{"compound": "Ga7AlAs8", "space_group": "F-43m", "system": "Br on As's site, an ordered alloy, on the 16e site with 4 Ga neighbours at a mean 2.46 Å", "method": "r²SCAN", "Bader charge of the Br atom in charge state +2 [e]": -0.57}